DFT results

[optPBE-vdW] CsCuSe in Cmcm, uniaxial strain ∥ [100]: +1.2%: E_strain = 0.235 meV atom⁻¹, tension-positive uniaxial stress = 0.191 GPa
[PET-MAD-S 1.6 (machine-learned potential)] CuInSiSe4 in I-4: minimum optical phonon frequency ω_min at the Γ point (imaginary modes negative) = 64.27 1/cm, direction-averaged lattice contribution to the thermal conductivity at 300 K = 5.024 W/(m K), κ_lat ⊥ c at 300 K = 4.534 W/(m K), c-axis phonon thermal conductivity κph at T = 300 K = 6.003 W/(m K), average κL at 300 K (isotopically pure) = 5.080 W/(m K)
[DFT-r2SCAN] Pb7Se6Te in R3m: average volume per atom = 39 Å³/atom
[HSE06+BSE] YGaF6 in Fm-3m, (001) biaxial strain, ε = +1%: binding energy of the lowest zero-momentum exciton = 2.218 eV, energy of the lowest optically active exciton = 7.098 eV, n(589 nm) with excitonic effects = 1.486
[DFT-PBEsol] TaMo5 in P2/m, under uniaxial strain of +2% in the [100] direction, other dimensions fixed (remark: doubtful: it relaxed to a cell whose proportions differ from the given one's by over 8%): minimum optical phonon frequency ω_min at the Γ point (imaginary modes negative) = 157.4 1/cm
[DFT-r2SCAN] Ca2Cu3Si in R-3m, on the lattice of Ca2Ir3Si: ρ(300 K) = 20 micro-ohm cm
[DFT-PBEsol] TiWAu in P-3m1: K0 = 204 GPa
[HSE06+BSE] GaAl2BN4 in I-4, -1% biaxial strain in the (001) plane: n(589 nm) with excitonic effects = 2.285